Calculations on the (001) surface of chromium niobium nitride (CrNbN) in No. 129 (terminated by N over Nb) with r²SCAN yield a work function of 2.67 eV.

With r²SCAN, we obtain for the (10-11) surface of NaVS2 in R3m (ending in S over V) a work function of 5.16 eV.

With r²SCAN, we obtain for the (101) surface of barium niobium oxide (BaNb7O9) in No. 123 (terminated by a half-occupied layer of O over Nb2O2) a work function of 3.18 eV.

Calculations on the (111) surface of yttrium iridium boride (YIr2B2) in No. 70 (terminated by Y over B) with r²SCAN yield a work function of 3.48 eV.

Calculations on the (10-10) surface of La3P2Te in No. 164 (terminated by La (out of LaP) over P (out of LaP) and LaTe) with r²SCAN+rVV10 yield a work function of 2.34 eV.

Calculations on the (010) surface of BaZnSn2 in Cmcm (ending in half a plane of Ba over Sn) with r²SCAN yield a work function of 2.57 eV.

With r²SCAN, we obtain for the (001) surface of UPS in No. 129 (terminated by S over U) a work function of 4.42 eV.

With r²SCAN, we obtain for the (110) surface of barium platinum oxide (Ba2PtO3) in No. 71 (terminated by Ba2PtO2 over O) a work function of 3.24 eV.

With r²SCAN, we obtain for the (10-11) surface of FeNb3S6 in P6322 (ending in S over S, Nb, S, S, Nb, S, S, Nb, S and Fe) a work function of 5.10 eV.

Calculations on the (10-10) surface of platinum boride (PtB) in No. 164 (terminated by PtB over PtB) with r²SCAN yield a work function of 5.45 eV.

Calculations on the (001) surface of yttrium silicide (Y3Si) in No. 62 (terminated by 2 Y over Y) with r²SCAN yield a work function of 2.82 eV.

With r²SCAN, we obtain for the (101) surface of titanium nickel antimonide (Ti3Ni4Sb4) in No. 121 (terminated by Sb over Ni) a work function of 4.51 eV.